First-principles data

r2SCAN+rVV10 gives hydroxylated monoclinic HfO2 (001) slab, 7.6 bridging OH per nm², 3.8 OH per nm² replaced by Cl (1.05 nm² surface cell) a mean Bader charge (added Cl bonded to 1 Hf) of -0.70 e and a mean Cl-Hf bond length (added Cl bonded to 1 Hf) of 2.463 Å.